Computed values

Task: estimate the r²SCAN result for RbAgPtF6 (P312).
Answer: ratio of bulk to shear moduli (K/G) 3.46, longitudinal sound velocity 2.59 km/s, shear sound velocity 1.18 km/s, average sound velocity 1.33 km/s, Debye temperature θ_D 148 K and theoretical minimum κ_L 0.38 W/(m K)